Within GGA-PBE, Gd2CSe (R-3m) is found to have a density of 8.04 g/cm³, a crystal binding energy relative to isolated atoms of 5.53 eV/atom and a N(EF) of 0.03 per eV per atom.

Within GGA-PBE, KNaBr2 (R-3m) is found to have a density of 2.85 g/cm³, a formation energy with respect to competing phases of 14 meV atom⁻¹ and a crystal binding energy relative to isolated atoms of 2.84 eV/atom.